DFT results

Within r2SCAN, BiCm3O7 (space group Cmcm) is found to have an average QTAIM charge of Bi of 2.57 e, a Bader partial charge averaged over Cm sites of 2.15 e and an average QTAIM charge of O of -1.29 e. Within r2SCAN, NiAs-type vanadium phosphide is found to have an average QTAIM charge of V of 1.22 e and an average QTAIM charge of P of -1.22 e. Within r2SCAN+U, MnCa2F6 (space group #136) is found to have an average QTAIM charge of Ca of 1.69 e, an average QTAIM charge of Mn of 1.66 e and an average QTAIM charge of F of -0.84 e. Within r2SCAN, Ca2VO3(AsO4) (space group Cm) is found to have an average QTAIM charge of Ca of 1.65 e, an average QTAIM charge of V of 2.30 e, an average QTAIM charge of As of 2.87 e and an average QTAIM charge of O of -1.21 e.